First-principles data

When the etch step (*Si)3Si• + CH3Cl(g) → (*Si)3SiCl + CH3(g) (the dangling bond taking Cl from CH3Cl) on Si(111), with one H on each top Si atom (1.15 nm² cell) is calculated with r²SCAN+rVV10 (remark: its k-points omit Γ, so the gap may be too wide), the highest occupied level of the slab (before the step, relative to vacuum) is -5.06 eV, the lowest unoccupied level of the slab (before the step, relative to vacuum) is -3.96 eV and the highest occupied level of the slab (after the step, with any gaseous product gone, relative to vacuum) is -5.25 eV.